First-principles data

| formula | symmetry | system | method | E_surf with the bulk solid and H2 molecules as reference states [J/m2] |
|---|---|---|---|---|
| wurtzite SiGe | P63mc | (11-20) surface, 9.9 Å film, hydrogen-capped | DFT-r2SCAN | 0.245 |